Al<sub>4</sub>Ru<sub>5</sub>Co<sub>3</sub>Ta<sub>4</sub> (P-43m) by HSE06 (remark: doubtful: it includes the strain energy of another functional's geometry) → energy of mixing from TaCo2Al and TaRu2Al in the Fm-3m structure 56.14 meV/atom